Calculated properties

H interstitial in a stack of monoclinic HfO2(010) between two TiN(001) electrodes with 7.5 more O per nm², sheet concentration of 9.4×10¹³ cm⁻² in monoclinic-phase HfO2, located 10.9 Å from the electrode's outer atomic plane at interface 1 / HSE06 (remark: one site in one model; only one void was searched; not checked against measurements) / defect formation energy, EF set by the metal electrode, μ from the total energy of the H2 molecule 0.95 eV